Calculated properties

r2SCAN predicts that Sc₄Sb₂AsTe (space group P2/m) has a lattice constant a of 7.086 Å, a length of lattice vector b of 4.075 Å and a cell parameter along the c axis of 7.086 Å.